DFT results

Crystal & Space group & Theory & Result \\
\hline
C$_3$H$_7$MnNO$_7$ & P2$_1$2$_1$2$_1$ & r2SCAN+U+rVV10 & number of electrons in occupied 2p states per C atom 1.9; centroid of the occupied C 2p PDOS (E$_{VBM}$ = 0) -7.20 eV; number of electrons in occupied 2p states per O atom 4.7; centroid of the occupied O 2p PDOS (E$_{VBM}$ = 0) -4.52 eV \\
Ba4Au3Ge & Pmm2 & r²SCAN & stiffness coefficient c$_{11}$ 51.5 GPa; stiffness coefficient c$_{12}$ 27.2 GPa; stiffness coefficient c$_{13}$ 26.3 GPa; stiffness coefficient c$_{22}$ 55.3 GPa; stiffness coefficient c$_{23}$ 22.0 GPa; stiffness coefficient c$_{33}$ 48.7 GPa \\